Calculated properties

| Formula | Space group | System | Theory | E$_{form}$ [eV per atom] |
|---|---|---|---|---|
| B$_2$H$_2$O$_7$P$_2$ | C2, monoclinic | - | r2SCAN | -1.99 |
| AlO$_4$V | P3$_1$21, trigonal | - | r2SCAN | -2.83 |
| CTiV$_2$ | I4/mmm, tetragonal | - | PBE | -0.36 |
| P$_2$Sr | P2$_1$/m, monoclinic | - | r2SCAN+rVV10 | -0.86 |
| SrRh2P2 | I4/mmm | no spin | r2SCAN | -1.05 |
| B$_2$F$_2$NbTi | P3m1, trigonal | - | r2SCAN+rVV10 | -1.90 |
| Ba2AgF7 | C2/m | - | r2SCAN+rVV10 | -3.04 |
| KS$_2$Sb | C2/c, monoclinic | - | r2SCAN | -0.87 |
| Ba3Ga2Al3 | P63/mmc | - | r2SCAN+rVV10 | -0.44 |
| BiO$_6$Ra$_2$Ta | R$\bar{3}$, rhombohedral | - | r2SCAN | -2.71 |
| BCoLaN | P4/nmm, tetragonal | - | r2SCAN+rVV10 | -1.01 |
| As$_2$Li$_2$O$_8$Th$_5$ | I4/mmm, tetragonal | - | r2SCAN | -3.33 |